DFT results

Compound & Symmetry & System & Functional & Remark & Result \\
\hline
Bi2Te3 & R-3m & sheet, 2 layers & PBE+D3(BJ) & - & mean nearest-neighbour distance 3.093 Å; vertical distance between the top and bottom atoms 17.68 Å; average interlayer spacing 10.14 Å \\
Zn$_{3}$MgS$_{4}$ (11$\bar{2}$0) & P3m1 & 5.7 Å thin film & DFT (PBEsol) & - & mean nearest-neighbour distance 2.283 Å; film thickness t from the outermost nuclear positions 4.261 Å; shortest interatomic distance 2.233 Å \\
GaAl2As3 & Imm2 & (100) surface, 4.1 Å film & DFT (PBE) & - & mean nearest-neighbour distance 2.423 Å; film thickness t from the outermost nuclear positions 2.522 Å; shortest interatomic distance 2.419 Å \\
L12 FeNi3 & Pm-3m & (111) surface, 4.0 Å film & DFT (PBEsol) & - & mean nearest-neighbour distance 2.385 Å; film thickness t from the outermost nuclear positions 1.951 Å; shortest interatomic distance 2.385 Å \\
L12 Ag3Au & Pm-3m & - & DFT (PBE) & doubtful & mean nearest-neighbour distance 2.933 Å \\
Ge$_{3}$C (11$\bar{2}$0) & P6$_{3}$mc & 3.7 Å thin film & DFT (PBE) & - & mean nearest-neighbour distance 2.029 Å; film thickness t from the outermost nuclear positions 2.983 Å; shortest interatomic distance 1.878 Å \\
Co$_{2}$Fe$_{3}$ (0001) & R$\bar{3}$m & 12.3 Å thin film & DFT (PBE) & - & mean nearest-neighbour distance 2.393 Å; film thickness t from the outermost nuclear positions 11.12 Å; shortest interatomic distance 2.282 Å \\
TlCu$_{2}$Te$_{2}$ (100) & I4/mmm & 3.9 Å thin film & DFT (PBEsol) & - & mean nearest-neighbour distance 2.591 Å; film thickness t from the outermost nuclear positions 2.025 Å; shortest interatomic distance 2.321 Å \\
InYTeSe (11$\bar{2}$0) & R3m & 6.3 Å thin film & DFT (PBEsol) & - & mean nearest-neighbour distance 2.834 Å; film thickness t from the outermost nuclear positions 5.204 Å; shortest interatomic distance 2.725 Å \\
orthorhombic SnAg$_{3}$ (100) & - & 7.2 Å thin film & DFT (PBEsol) & - & mean nearest-neighbour distance 2.912 Å; film thickness t from the outermost nuclear positions 5.000 Å; shortest interatomic distance 2.858 Å \\
TiSi & - & (100) surface slab, thickness ≈ 7 Å, Hf substituted for the outermost Ti & DFT (PBE) & - & mean nearest-neighbour distance 2.687 Å; vertical distance between the top and bottom atoms 5.817 Å; substituent–host nearest-neighbor distance in the film 2.749 Å \\
MgZnO2 & P3m1 & (11-20) surface, 9.9 Å film & DFT (PBE) & - & mean nearest-neighbour distance 1.949 Å; film thickness t from the outermost nuclear positions 8.315 Å; shortest interatomic distance 1.887 Å \\
NbN & - & (10$\bar{1}$0) surface slab, thickness ≈ 8 Å, Ta substituted for the outermost Nb & DFT (PBE) & - & mean nearest-neighbour distance 2.149 Å; vertical distance between the top and bottom atoms 6.431 Å; substituent–host nearest-neighbor distance in the film 2.117 Å \\
ReMgN$_{2}$ (11$\bar{2}$0) & P6$_{3}$/mmc & 5.8 Å thin film & DFT (r2SCAN) & - & mean nearest-neighbour distance 2.011 Å; film thickness t from the outermost nuclear positions 4.572 Å; shortest interatomic distance 1.924 Å \\
WV2MoO10 & P-4 & sheet, 1 layer & PBE+D3(BJ) & - & mean nearest-neighbour distance 1.719 Å; vertical distance between the top and bottom atoms 6.396 Å; a-axis length 6.519 Å \\
SrBaF$_{4}$ (100) & Pmn2$_{1}$ & 6.0 Å thin film & DFT (PBE) & - & mean nearest-neighbour distance 2.437 Å; film thickness t from the outermost nuclear positions 5.871 Å; shortest interatomic distance 2.344 Å \\
Bi2O2Se & I4/mmm & (101) surface, 11.1 Å film & DFT (PBEsol) & - & mean nearest-neighbour distance 2.354 Å; film thickness t from the outermost nuclear positions 9.613 Å; shortest interatomic distance 2.158 Å \\
ZrPtSi & Pnma & (001) surface, 15.2 Å film & DFT (PBE) & - & mean nearest-neighbour distance 2.578 Å; film thickness t from the outermost nuclear positions 13.84 Å; shortest interatomic distance 2.433 Å \\
TaTiSi$_{2}$ (010) & Immm & 6.8 Å thin film & DFT (PBE) & - & mean nearest-neighbour distance 2.586 Å; film thickness t from the outermost nuclear positions 4.432 Å; shortest interatomic distance 2.554 Å \\
Co$_{2}$Ge (010) & Pnma & 3.8 Å thin film & DFT (PBEsol) & - & mean nearest-neighbour distance 2.421 Å; film thickness t from the outermost nuclear positions 2.651 Å; shortest interatomic distance 2.415 Å \\
Bi$_{4}$TeS$_{5}$ & - & free-standing 2D crystal & DFT (PBE) & - & mean nearest-neighbour distance 2.819 Å; vertical distance between the top and bottom atoms 7.041 Å; a-axis length 4.118 Å; lattice parameter b 7.124 Å; average distance between Te and its 3 nearest neighbours 3.164 Å; average distance between S and its 3 nearest neighbours 2.816 Å \\
orthorhombic NiGe (010) & - & 5.2 Å thin film & DFT (PBE) & - & mean nearest-neighbour distance 2.331 Å; film thickness t from the outermost nuclear positions 3.354 Å; shortest interatomic distance 2.328 Å \\
Li3Sb & Fm-3m & (110) surface, 11.5 Å film & DFT (PBEsol) & - & mean nearest-neighbour distance 2.717 Å; film thickness t from the outermost nuclear positions 9.341 Å; shortest interatomic distance 2.642 Å \\
B20 NiSi (001) & P2$_{1}$3 & 11.2 Å thin film & DFT (r2SCAN) & - & mean nearest-neighbour distance 2.307 Å; film thickness t from the outermost nuclear positions 9.857 Å; shortest interatomic distance 2.247 Å \\
CuAgO$_{2}$ (010) & C2/m & 5.7 Å thin film & DFT (PBE) & - & mean nearest-neighbour distance 1.830 Å; film thickness t from the outermost nuclear positions 3.718 Å; shortest interatomic distance 1.754 Å \\
B11 AgZr (110) & P4/nmm & 4.9 Å thin film & DFT (r2SCAN) & - & mean nearest-neighbour distance 2.843 Å; film thickness t from the outermost nuclear positions 2.682 Å; shortest interatomic distance 2.843 Å \\
NiPtSi$_{2}$ (100) & Pmn2$_{1}$ & 7.0 Å thin film & DFT (LDA) & - & mean nearest-neighbour distance 2.288 Å; film thickness t from the outermost nuclear positions 5.261 Å; shortest interatomic distance 2.214 Å \\
3R-MoS$_{2}$ & - & free-standing 2D crystal, number of layers: 1 & PBE+D3(BJ) & - & mean nearest-neighbour distance 2.403 Å; vertical distance between the top and bottom atoms 3.135 Å; a-axis length 3.154 Å \\
NiPt & R-3m & (10-10) surface, 5.4 Å film & DFT (LDA) & - & mean nearest-neighbour distance 2.473 Å; film thickness t from the outermost nuclear positions 4.539 Å; shortest interatomic distance 2.403 Å \\
VHf$_{2}$CN$_{2}$ (010) & Imm2 & 8.9 Å thin film & DFT (PBEsol) & not the ground state; doubtful & mean nearest-neighbour distance 2.101 Å; film thickness t from the outermost nuclear positions 6.742 Å; shortest interatomic distance 1.957 Å \\
BiSb$_{3}$TeSe$_{5}$ & - & free-standing 2D crystal & DFT (PBEsol) & - & mean nearest-neighbour distance 2.822 Å; vertical distance between the top and bottom atoms 7.150 Å; a-axis length 4.063 Å; lattice parameter b 7.041 Å; average distance between Te and its 3 nearest neighbours 3.089 Å; average distance between Se and its 3 nearest neighbours 2.846 Å \\
SnSb2Te4 & R-3m & sheet, 2 layers & rVV10 & - & mean nearest-neighbour distance 3.117 Å; vertical distance between the top and bottom atoms 25.30 Å; average interlayer spacing 14.04 Å \\